Within r2SCAN, an O atom (neighbours In at 2.06 Å (which has 6 O), In at 2.07 Å (5 O), Zn at 2.25 Å (5 O), In at 2.27 Å (6 O)) in non-crystalline In–Ga–Zn oxide with [In]:[Ga]:[Zn] = 5:1:6 (sample 1, generated by quenching, no defect introduced) (remark: not checked against measurements; a learned potential made the glass) is found to have an O 1s XPS binding energy shift (initial-state approximation) referenced to the mean of all O sites in the defect-free film of -0.48 eV.